* Ge-I, substitutional Au (Au(Ge)), at the measured lattice, charge -2, spin 1/2, about Cs symmetry, nucleus: Ge with 3 Ge at 2.41 to 2.46 Å and 1 Au at 2.42 Å, 3.89 Å from the atom with the most spin, mean of 2 alike: HSE06 (remark: sensitive to the k-mesh; the isotropic part lacks core polarization) smallest-magnitude principal value of the ⁷³Ge hyperfine tensor -14.5 MHz, germanium-73 hyperfine tensor eigenvalue with the middle absolute value -15.1 MHz, principal ⁷³Ge HFCC of greatest magnitude -22.1 MHz